With DFT (PBEsol), we obtain for GeSi7 [R3m] (-1.6% equibiaxial strain in (0001)) a volume of 19.8 Å³ per atom.
With SevenNet-l3i5 (machine-learned potential), we obtain for cadmium [R-3m] an elastic constant C11 of 32.45 GPa, an elastic constant C12 of 34.18 GPa, an elastic constant C13 of 38.35 GPa, an elastic constant C33 of 54.23 GPa and an elastic constant C44 of 5.85 GPa.